Computed values

Formula; Symmetry; Functional; Result
KBiNiBr₆; P312; r2SCAN+U+rVV10; "NN Ni–Br separation 2.58 Å; NN Bi–Br separation 2.86 Å; NN K–Br separation 3.22 Å"
Sc₆PdSi₂; P6̄2m; r²SCAN; "NN Sc–Pd separation 2.73 Å; NN Sc–Si separation 2.79 Å"
K₃EuSi₂O₇; P6₃/mmc; r²SCAN; "NN Si–O separation 1.62 Å; NN Eu–O separation 2.30 Å; NN K–O separation 2.83 Å"
Sr₂VO₃(PO₄); Cm; r²SCAN; "NN P–O separation 1.52 Å; NN V–O separation 1.67 Å; NN Sr–O separation 2.45 Å"
Sc₆ZrIn₃; P2₁/m; r²SCAN; "NN Sc–In separation 3.00 Å; NN Sc–Zr separation 3.07 Å; nearest-neighbour spacing d(Sc–Sc) 3.12 Å"
CaRu₂Ge₂; I4/mmm; r²SCAN; "NN Ru–Ge separation 2.42 Å; NN Ca–Ru separation 3.27 Å"
Y₃Rh₄; R3̄; r²SCAN; "NN Y–Rh separation 2.77 Å; nearest-neighbour spacing d(Rh–Rh) 2.89 Å"
BaSr₂Pd; Cmcm; r2SCAN+rVV10; "NN Ba–Pd separation 3.14 Å; NN Sr–Pd separation 3.22 Å"